When the reaction MoO2(OH)2(g) → MoO2(OH)(g) + OH(g) is calculated with ωB97M-V//ωB97X-D3(BJ) (remark: not checked against measurements), the BDE at 0 K is 4.53 eV.
We ran r²SCAN on a Zn atom (bonded to 4 O; 2.51 Å from the defect) at interstitial H (charge +1; as a hydroxyl; nearest metals Zn at 2.5 Å, Zn at 2.5 Å, Zn at 2.5 Å, Zn at 2.9 Å and Ga at 2.9 Å) in amorphous gallium zinc oxide with an atomic Ga:Zn ratio of 1:2 (remark: such values missed their lab check; a learned potential made the glass) and found that its ⁶⁷Zn quadrupole coupling C_Q (eQV_zz/h) is 29.6 MHz and its η (EFG) is 0.54.
We ran B3LYP-D4/C-PCM with no outer waters on [P(OH)4]+ in aqueous media (tetrahedral geometry, singlet state) and found that its P–O(hydroxo) bond length is 1.544 Å.
When H segregated to the coincidence interface between Ru(0001) and Ta-terminated TaN(0001) in the WC structure (area per solute 1.01 nm², supercell with 16:13 surface cells, rotation angle 13.9°, in-plane strains in TaN of 2.2% and 2.2%) is calculated with PBEsol (remark: not checked against measurements; an idealized interface, with no sites tried inside the TaN), the solute binding energy at the most stable site relative to an interstitial site in bulk Ru, negative if bound is -0.43 eV.
When the gas-phase reaction Co(iPr-amd)2 → Co(iPr-amd)(CH3) + CH3CH(CH3)NCNCH(CH3)CH3 (iPr-amd: N,N'-diisopropylacetamidinate) is calculated with RPBE//PBE0-D3(BJ) (remark: the same calculation in ωB97M-V missed its lab check on main-group barriers; a bond opens before this saddle, over an unknown barrier), the one-step enthalpy of activation, 298 K is 195.1 kJ/mol.
We ran ωB97M-V//ωB97X-D3(BJ) on the gas-phase silylation reaction SiH2Cl2 + Si2H6 → SiH3SiH2Cl + SiH3Cl (remark: not checked against measurements) and found that its ΔH_rxn at 298 K is 8.7 kJ/mol, its ΔrG(100 °C, 1 bar) is 4.6 kJ/mol, its ΔrG(200 °C, 1 bar) is 3.8 kJ/mol, its ΔrG(300 °C, 1 bar) is 3.0 kJ/mol and its ΔrG(400 °C, 1 bar) is 2.2 kJ/mol.
We ran r²SCAN+rVV10 on a surface Co atom (bonded to H and 9 Co; level with the adsorbate-free surface's top heavy atom; one of 3 alike) beside the adsorbed product of the step aniline → NHPh* + H* (aniline dissociates at a bond to H) on uncovered (0001) face of cobalt (adsorbed at a surface density of 1.19 × 10¹⁴ per cm²) (remark: the product may have lower forms) and found that its bonded Co–H distance is 1.74 Å, its smallest bond length d(Co–Co) is 2.39 Å and its upper end of the Co–Co bond-length range is 2.50 Å.
When the etch step (*O)3Si(OH) + HF(g) + H2O(g) → (*O)3SiF + H2O(g) + H2O(g) (HF replacing OH, with H2O as the proton's relay) on amorphous SiO2 with 4.1 OH per nm² (at a site where one Si atom starts bonded to O at 1.60, O at 1.63, O at 1.64, O at 1.64 Å, 1.45 nm² cell) is calculated with rev-vdW-DF2//r²SCAN+rVV10 (remark: r2SCAN+rVV10 missed its lab check on barriers; one patch of a glass that a learned potential made; one site of one small amorphous model; the surface is metastable, as it has a lower form), the energy barrier from the adsorbed state is 0.79 eV, the energy of the transition state relative to the isolated reactants is -0.55 eV, the backward barrier from the adsorbed product state is 0.66 eV and the maximum energy climb along the path through desorption, from any state to a later one is 1.02 eV.
When the gas-phase reaction SiI(CH3)3 → Si(CH2)(CH3)2 + HI is calculated with RPBE//PBE0-D3(BJ) (remark: not checked against measurements), the enthalpy of reaction at 298 K is 271.5 kJ/mol.
When the reaction B2H6 → B2H5* + H* (opening one of the surface's Si-Si bonds) on Si(100)-2×1:H, with a single H on every dimer atom (lateral cell area: 1.18 nm²) is calculated with HSE06-D3(BJ)//r²SCAN+rVV10 (remark: r2SCAN+rVV10 missed its lab check on barriers; a lower path may exist), the reaction barrier from the adsorbed state is 3.08 eV and the apparent barrier (transition state vs. separated reactants) is 2.82 eV.
When fcc Li (r²SCAN geometry) is calculated with PBEsol + Boltzmann transport with a constant mean free path (remark: the same calculation in r2SCAN missed its lab check), the 295 K Hall concentration (unsigned, from the mean Hall coefficient) is 5.32 ×10²² cm⁻³ and the μH/λ at 295 K (mean free path λ in nm) is 1.21 cm²/Vs.
We ran r²SCAN on Ni incorporated on the Si sublattice (Ni_Si) in TiSi2 in Fddd and found that its QTAIM atomic charge q(Ni) is -0.55 e, its magnetic moment on the Ni atom is 0.0 μB, its relaxation volume ΔV_rel is 1.0 Å³, its d_min(Ni-Si) is 2.43 Å and its d_min(Ni-Ti) is 2.60 Å.
We ran detailed balance with unit sticking on RPBE//rev-vdW-DF2 on CH2CCHCCH/NiSi(010) (Ni/Si-terminated, axis convention b < a < c) (remark: the same calculation in rev-vdW-DF2 missed its lab check on binding energies) and found that its log₁₀ of the desorption rate coefficient in s⁻¹ at 200 °C is -11.2, its log₁₀ of the desorption rate coefficient in s⁻¹ at 300 °C is -5.6 and its log₁₀ of the desorption rate coefficient in s⁻¹ at 400 °C is -1.6.
When gaseous ZnI is calculated with PBE0-D3(BJ), the molecular dipole moment is 2.27 D, the ε_HOMO is -6.36 eV, the calculated HOMO/LUMO gap, ΔEH-L is 2.77 eV, the zero-point vibrational correction is 1.3 kJ/mol, the S° at T = 298 K is 264 J/(mol K) and the harmonic wavenumber of the strongest infrared band is 217 1/cm.
We ran rev-vdW-DF2 on the reaction SiH3N(CH3)2* → N(CH3)2* + SiH3* on Si-terminated TaSi2(10-12) (remark: the saddle has no imaginary mode on a rigid slab) and found that its length of the breaking N-Si bond in the transition state is 2.57 Å, its Q_ads^TS (Bader, net) is -1.08 e and its zero-point energy correction to the forward activation energy is -0.08 eV.
We ran r²SCAN+rVV10 on tetragonal (P4mm) BaTiO3(001) sandwiched between SrO-terminated SrRuO3(001) electrodes under short-circuit conditions (tFE = 17 cation layers, TiO2-terminated, film strain εxx = εyy = -2.2%, cubic perovskite SrRuO3 strained to the FE lattice, sharp interfaces, single domain, layer index starting at the interface at the tail of P) (remark: not checked against measurements) and found that its local density of states at the Fermi energy in cation plane 1 is 0.0091 per eV per cation, its local density of states at the Fermi energy in cation plane 2 is 0.00084 per eV per cation, its local density of states at the Fermi energy in cation plane 3 is 6.8e-05 per eV per cation, its local density of states at the Fermi energy in cation plane 4 is 4.8e-06 per eV per cation, its local density of states at the Fermi energy in cation plane 5 is 1.5e-06 per eV per cation and its local density of states at the Fermi energy in cation plane 6 is 6.8e-08 per eV per cation.
When a C atom (bonded to 2 H, C and Zn; one of 2 alike) of intact adsorbed ZnEt2 on pristine MgO(100) (adsorbed at a surface density of 0.71 × 10¹⁴ per cm²) is calculated with r²SCAN ΔSCF on r²SCAN+rVV10 geometries (remark: its lab check passed, but had no case like this), the C 1s binding energy (referenced to the vacuum level of the adsorbate-free surface, calibrated to one measured line) is 288.07 eV.
When a defect pair of Ga incorporated on the Si sublattice and O incorporated on the C sublattice (Ga_Si–O_C) in 4H-SiC in P63mc (4H polytype, charge -1, C1 symmetry, atom: the defect's O, with 2 Si and 1 Ga as neighbours) is calculated with HSE06 at r²SCAN's lattice (remark: the structure may be metastable in r2SCAN), the highest local vibrational mode (LVM) frequency with only this atom allowed to move is 781 1/cm.
We ran ωB97M-V//ωB97X-D3(BJ) on bond cleavage in gaseous RuH2Cl⁻ yielding RuH2⁻ and a neutral Cl atom (remark: not checked against measurements) and found that its dissociation energy D_0 is 4.73 eV.
When a Ga atom (bonded to 4 O; to 5 O without the defect; 3.17 Å from the defect) at an O vacancy (charge +2; the missing O was bonded to 3 Ga; nearest metals Ga at 2.1 Å, Ga at 2.4 Å, Ga at 3.0 Å, Ga at 3.2 Å and Ga at 3.5 Å) in amorphous Ga2O3 is calculated with HSE06 on r²SCAN geometries (remark: such values missed their lab check; a learned potential made the glass; the structure isn't a minimum in HSE06; includes a lasting rearrangement of the glass), the gallium-71 quadrupolar coupling C_Q is -13.0 MHz.
When the aqueous conversion of [Fe(NO3)(H2O)5]⁺ (octahedral, quintet, ligand bound by 1 O) to [Fe(NO3)(H2O)4]⁺ (octahedral, quintet, ligand bound by 2 O) (balanced by liquid water; ligand, in any protonation state: nitrate) is calculated with ωB97M-V/SMD//B3LYP-D4 with no outer waters (remark: not checked against measurements), the standard free energy change ΔG° at 25 °C is 6.5 kJ/mol.
When subsurface H_i beneath Co/Si-terminated CoSi(100) (H areal density 1.3 nm⁻², energetically preferred site in the top 2.15 Å of the solid) is calculated with RPBE on rescaled rev-vdW-DF2 geometries (remark: the same calculation in rev-vdW-DF2 missed its lab check on pure metals), the E − E(H on surface) is 0.85 eV.
When an O atom (bonded to 3 In and 1 Zn at 1.96 to 2.25 Å) in amorphous In-Ga-Zn-O (In:Ga:Zn = 4:1:1) (defect-free quenched configuration #4) is calculated with HSE06 on r²SCAN geometries (remark: such values missed their lab check; a learned potential made the glass), the C_Q(¹⁷O) is 4.72 MHz.
We ran HSE06 on gadolinium-doped wurtzite Ga0.75Sc0.25N (2.08% of cation sites) (zero stress, one Ga35Sc12GdN48 special quasirandom structure (SQS), single-domain) (remark: not checked against measurements) and found that its piezoelectric stress coefficient e33 is 1.51 C/m2, its piezoelectric stress coefficient e31 is -0.49 C/m2, its piezoelectric stress coefficient e15 is -0.27 C/m2 and its clamped-film piezoelectric coefficient e31,f is -1.17 C/m2.
When the reaction MoCl5 → MoCl4* + Cl* (opening one of the surface's Si-N bonds) on amorphous Si3N4 with 4.3 × 10¹⁴ F/cm² and 4.3 × 10¹⁴ NH/cm² (1.16 nm² periodic slab, gas held at 10 Pa) is calculated with transition-state theory on optB88-vdW//r²SCAN+rVV10 (remark: r2SCAN+rVV10 missed its lab check on sticking probabilities; its edge-sharing tetrahedra may be unusually reactive; one patch of a glass that a learned potential made; the slab has a lower form; with estimated vibrations), the log10 of the surface reaction rate constant relative to the adsorbed state, k in s⁻¹, T = 250 °C is 9.1.
When an O atom (bonded to 3 In; 2.79 Å from the defect) at an O vacancy holding two H (charge +2; as one H on metal and a hydroxyl; the missing O was bonded to 4 In; nearest metals In at 2.0 Å, In at 2.3 Å, In at 2.4 Å, In at 3.0 Å and In at 3.7 Å) in In2O3 (amorphous) is calculated with r²SCAN (remark: not checked against measurements; a learned potential made the glass; without the cell's charged background, about 0.2 eV higher per unit of positive charge; with the core hole its sign may differ), the O 1s binding energy shift without final-state effects, relative to the O average in the defect-free film is -0.14 eV and the ΔEB(O 1s, initial state) with respect to the same site in the defect-free cell is 0.17 eV.
We ran r²SCAN+rVV10 on substitutional Mg on the Al site at the 180° domain wall lying in the (11-20) plane of wurtzite AlN (armchair-type inversion boundary, defect charge -1, wall area per defect 107 Å²) (remark: not checked against measurements; uncorrected for its images' field, which can attract the wall) and found that its trapping energy of the defect at the domain wall, positive if attractive is 0.019 eV and its abs(ΔE) between the two domains is 0.000 eV.
When gaseous CH3Br (name: bromomethane) is calculated with ωB97X-D3(BJ), the zero point energy (ZPE) is 1.022 eV, the harmonic frequency of the softest vibrational mode is 649 1/cm and the maximum harmonic wavenumber ν̃_max is 3217 1/cm.
When I adatom on Si-terminated CoSi2(111) is calculated with r²SCAN+rVV10//rev-vdW-DF2 (remark: the same calculation in rev-vdW-DF2 missed its lab check), the binding energy to the surface (negative if bound) is -2.64 eV and the formation energy w.r.t. HI(g) + H2(g) is -1.55 eV.
We ran HSE06 on a vacancy of As in free-standing monolayer arsenene (buckled honeycomb) (remark: depends on the cell's size; such values missed their lab check) and found that its (0/+1) defect level above the top of the valence band is 0.17 eV, its (0/+1) defect level below the bottom of the conduction band is 2.10 eV and its ε(+1/0) − E_vac is -5.69 eV.
We ran PBEsol on rescaled r²SCAN geometries on a free-standing (112) nanofilm (thickness 1.13 nm) of NbAs in I41md (asymmetric slab of 10 atomic layers, Nb-terminated top surface, T = 300 K, transport along [1-10]) (remark: not checked against measurements; functionals differ widely on its moments) and found that its ballistic conductance divided by width (Gb/W) is 3.56 G₀/nm, its ballistic conductance per unit area is 0.245 ×10¹⁵ S/m², its ballistic conductance per unit area relative to bulk is 3.99, its electrical conductivity normalized to the bulk value for the same constant relaxation time is 1.52 and its relative contribution of the majority spin channel to the total ballistic conductance is 44 %.
We ran PBE0-D3(BJ)//ωB97X-D3(BJ) on the gas-phase ion-pair formation e⁻ + Mo(MeCp)(CO)2 → Mo(MeCp)(CO)⁻ + CO⁺ + e⁻ (remark: not checked against measurements; a ground state's spin is unsure) and found that its 0 K thermochemical threshold energy is 15.45 eV.